r²SCAN gives Np3S5 [Pnma] a shortest Np–S distance of 2.69 Å.
r2SCAN+U gives CeScCl<sub>5</sub> [P2<sub>1</sub>/m] a shortest Sc–Cl distance of 2.64 Å and a shortest Ce–Cl distance of 2.85 Å.
r²SCAN gives Ti<sub>5</sub>Co<sub>6</sub>Al [Immm] a shortest Ti–Co distance of 2.54 Å and a shortest Co–Al distance of 2.59 Å.
r²SCAN predicts that AgAu<sub>8</sub>Ga<sub>6</sub> [R-3] has a shortest Au–Ga distance of 2.57 Å, a shortest Au–Au distance of 2.84 Å and a shortest Ag–Au distance of 2.85 Å.